{"formula": "CoNb2O6", "sg": "Pbcn", "case": "(100) surface, ending in half a plane of Co over O", "xc": "r²SCAN+U", "out-of-plane displacement of outer cobalt atoms (positive away from the slab centre) [Å]": -0.55}
{"formula": "V₄SiSe₄S₄(110) surface", "sg": "F-43m, cubic", "case": "top layer a half layer of Se₂S₂, then V, V₂SiSe₂S₂, V and Se₂S₂", "xc": "DFT (r2SCAN)", "out-of-plane displacement of outer sulfur atoms (positive away from the slab centre) [Å]": -0.10, "out-of-plane displacement of outer selenium atoms (positive away from the slab centre) [Å]": -0.09}
{"formula": "C15 HfFe₂(100) surface", "case": "top layer a half layer of Hf, then 2 Fe", "xc": "DFT (r2SCAN)", "out-of-plane displacement of outer hafnium atoms (positive away from the slab centre) [Å]": -0.22}
{"formula": "NH₄BPO₄F(210) surface", "sg": "P2₁3, cubic", "case": "top layer a half layer of F, then HB₂O", "xc": "DFT (r2SCAN)", "out-of-plane displacement of outer fluorine atoms (positive away from the slab centre) [Å]": -0.32}